Computed values

| Crystal | Case | Method | Remark | Result |
|---|---|---|---|---|
| gaseous InF3(PMe3) | name: trifluoro(trimethylphosphine)indium | binary-encounter-Bethe (BEB) theory on Hartree-Fock orbitals with an ωB97M-V threshold | not checked against measurements | total electron ionization (EI) cross-section maximum 16.7 Å²; electron energy at the ionization cross section maximum 93 eV |
| gaseous WI | name: tungsten monoiodide | binary-encounter-Bethe (BEB) theory on Hartree-Fock orbitals with an ωB97M-V threshold | not checked against measurements; its ionization threshold is unsure; Hartree-Fock's electronic state may differ from DFT's | total electron ionization (EI) cross-section maximum 12.1 Å²; electron energy at the ionization cross section maximum 52 eV |
| gaseous PtO3 | name: platinum trioxide | binary-encounter-Bethe (BEB) theory on Hartree-Fock orbitals with an ωB97M-V threshold | not checked against measurements; its ionization threshold is unsure; Hartree-Fock's electronic state may differ from DFT's | total electron ionization (EI) cross-section maximum 7.88 Å²; electron energy at the ionization cross section maximum 102 eV |
| gaseous RhCp(NMe3) | name: (cyclopentadienyl)(trimethylamine)rhodium | binary-encounter-Bethe (BEB) theory on Hartree-Fock orbitals with an ωB97M-V threshold | not checked against measurements; Hartree-Fock's electronic state may differ from DFT's | total electron ionization (EI) cross-section maximum 28.4 Å²; electron energy at the ionization cross section maximum 74 eV |
| gaseous GaCl(OH)2 | name: chlorodihydroxogallium | binary-encounter-Bethe (BEB) theory on Hartree-Fock orbitals with an ωB97M-V threshold | not checked against measurements | total electron ionization (EI) cross-section maximum 8.74 Å²; electron energy at the ionization cross section maximum 88 eV |
| gaseous Zr(NHMe)(OMe)3 | name: trimethoxo(methylamido)zirconium | binary-encounter-Bethe (BEB) theory on Hartree-Fock orbitals with an ωB97M-V threshold | not checked against measurements; Hartree-Fock's electronic state may differ from DFT's | total electron ionization (EI) cross-section maximum 22.1 Å²; electron energy at the ionization cross section maximum 83 eV |
| gaseous GaEt2Cl | name: chlorodiethylgallium | binary-encounter-Bethe (BEB) theory on Hartree-Fock orbitals with an ωB97M-V threshold | not checked against measurements | total electron ionization (EI) cross-section maximum 17.2 Å²; electron energy at the ionization cross section maximum 74 eV |
| gaseous GaMe2(NCO) | name: (isocyanato)dimethylgallium | binary-encounter-Bethe (BEB) theory on Hartree-Fock orbitals with an ωB97M-V threshold | not checked against measurements | total electron ionization (EI) cross-section maximum 12.5 Å²; electron energy at the ionization cross section maximum 83 eV |
| gaseous GaFCl2 | name: dichlorofluorogallium | binary-encounter-Bethe (BEB) theory on Hartree-Fock orbitals with an ωB97M-V threshold | - | total electron ionization (EI) cross-section maximum 8.99 Å² |
| gaseous HfF4(CO) | name: carbonyltetrafluorohafnium | binary-encounter-Bethe (BEB) theory on Hartree-Fock orbitals with an ωB97M-V threshold | not checked against measurements; its ionization threshold is unsure; Hartree-Fock's electronic state may differ from DFT's | total electron ionization (EI) cross-section maximum 9.15 Å²; electron energy at the ionization cross section maximum 119 eV |
| gaseous GeEtCl | name: chloro(ethyl)germanium | binary-encounter-Bethe (BEB) theory on Hartree-Fock orbitals with an ωB97M-V threshold | not checked against measurements | total electron ionization (EI) cross-section maximum 12.3 Å²; electron energy at the ionization cross section maximum 66 eV |
| gaseous AuCl(CO) | name: carbonylchlorogold | binary-encounter-Bethe (BEB) theory on Hartree-Fock orbitals with an ωB97M-V threshold | not checked against measurements; Hartree-Fock's electronic state may differ from DFT's | total electron ionization (EI) cross-section maximum 11.0 Å²; electron energy at the ionization cross section maximum 80 eV |